DFT results

Within PBEsol, Zn2MgAsClI2 (Pm, no. 6) is found to have a mean atomic volume of 29 Å^3/atom.